Calculated properties

* bare amorphous HfO2, tricarbonyl(trimethylenemethane)ruthenium adsorbed on a full inhibitor layer of aniline (bound by aniline → C6H6N* + H*; 1.7 per nm²), less one molecule per cell,, 1.19 nm² cell: r²SCAN+rVV10 (remark: one patch of a glass that a learned potential made; the reference layer relaxed to a lower form) closest approach of the molecule's O to any surface Hf atom 2.35 angstrom, precursor Ru height above the top non-hydrogen atom of the undisturbed layer 0.3 angstrom, net molecular charge in the adsorbed state (Bader partitioning) 0.00 e